DFT results

| formula | space group | system | theory | remark | result |
|---|---|---|---|---|---|
| Ge2N2O | Cmc21, #36 | +1.5% [100] uniaxial strain, lateral dimensions fixed | HSE06 | - | average distance from each atom to its closest neighbor 1.782 angstrom; minimum first-shell distance around O 1.757 angstrom; d_max from O to its first coordination shell 1.757 angstrom |
| Al5Cu3PtIr | P4mm, #99 | - | MACE-MPA-0 (machine-learned potential) | - | G_Hill 32.98 GPa; E_VRH 92.35 GPa; elastic modulus C11 160.1 GPa; elastic modulus C12 146.2 GPa; elastic modulus C13 152.8 GPa; elastic modulus C33 177.1 GPa |
| Sc4CoGa3 | Pmm2 | - | PBEsol+DMFT | - | max. long-lived d moment (PM state) 0.209 μ_B; largest instantaneous d-electron local moment 1.462 μ_B; mass enhancement m*/m 1.103 |
| InNiY2 | P21/m, #11 | - | OFR2 | doubtful: it includes the strain energy of another functional's geometry | ΔE_f -0.44 eV/atom |
| Fe2AgSbTe4 | Ama2, #40 | - | r²SCAN | not the ground state | mean density of states in a window of roughly ±0.4 eV centred on E_F 0.463 states/eV per atom; spin polarization near E_F -52.24 %; largest atomic spin magnetic moment 3.439 μ_B; energy relative to the ordered I-42m structure -10.78 meV per atom |
| PdAl2 | Fm-3m | at 16 GPa | GGA-PBEsol | - | mean density of states in a window of roughly ±0.2 eV centred on E_F 0.359 states/eV per atom; mean carrier speed at the Fermi energy 10.89 10⁵ m/s |
| LiYbGa | P-6m2 | - | MACE-MPA-0 (machine-learned potential) | - | ΔE_f -0.31 eV/atom |
| CuAg6Sn2 | P-62m | - | r²SCAN | - | D_calc 9.457 g/cm³; average distance from each atom to its closest neighbor 2.757 angstrom; cell length a 7.977 angstrom; c-axis lattice parameter 3.021 angstrom; average nearest-neighbor distance at the 9-coordinate Sn site 2.980 angstrom |
| Sn4MnNi3La2 | P-4m2, #115 | - | MS-B86bl | not the ground state | mean density of states in a window of roughly ±0.2 eV centred on E_F 0.599 states/eV per atom; spin polarization near E_F -7.55 %; largest atomic spin magnetic moment 3.873 μ_B |
| CO2 | Pbcn, #60 | under 1.5 GPa pressure | evGW0@r2SCAN | - | calculated minimum direct band gap 11.02 eV |
| RuF2Br2 | Cmmm | - | rVV10 | not the ground state | lowest zone-centre optic mode frequency (negative when imaginary) 67.26 cm⁻¹ |
| InZr6Hf | Cmmm, #65 | Cmmm site ordering | PET-OMat-S (machine-learned potential) | - | incompressibility 84 GPa |
| ordered Cd0.25Zn0.75Se | P-4m2, #115 | - | GGA-PBEsol | - | elastic modulus C33 83.73 GPa; elastic modulus C44 32.73 GPa; ν (Hill average) 0.327; speed of sound (longitudinal, polycrystalline) 4.158 km s⁻¹; transverse sound velocity v_t of the polycrystalline aggregate 2.109 km s⁻¹; θ_D^el 244.8 K |
| AuSnSb | F-43m | - | optB88-vdW | - | ΔE_f 0.04 eV/atom |
| ZnSn2Pb2S5 | R3m, #160 | - | GGA-PBEsol | - | volume 22.8 Å³ per atom |
| CdRbCl3 | Pm-3m, #221 | at the lattice parameters of RbMnCl3 | r²SCAN | - | speed of sound (longitudinal, polycrystalline) 4.724 km s⁻¹; transverse sound velocity v_t of the polycrystalline aggregate 2.322 km s⁻¹; θ_D^el 263.9 K |